{"formula": "fluorite-type Al2Cu", "sg": "Fm-3m", "case": "neutral Al vacancy, 24-atom cell, Al-rich", "xc": "r2SCAN", "ΔE_f [eV]": 2.2}
{"formula": "InAlSb2", "sg": "I-42d", "case": "neutral Al-on-Sb antisite, 32-atom cell, from the pure elements", "xc": "r2SCAN", "remark": "doubtful: it includes the strain energy of another functional's geometry", "ΔE_f [eV]": 2.0}
{"formula": "ZnSc2O4", "sg": "R3m", "case": "neutral V_{Sc} center (5-fold site), 28-site supercell, all Δμ = 0 relative to the elemental phases", "xc": "PBE", "ΔE_f [eV]": 11.8}
{"formula": "NbSe2", "sg": "P63/mmc", "case": "neutral Se vacancy (site 2 of 2), 36-atom cell, Nb-rich", "xc": "MACE-MPA-0 (machine-learned potential)", "remark": "doubtful: it includes the strain energy of another functional's geometry", "ΔE_f [eV]": 1.5}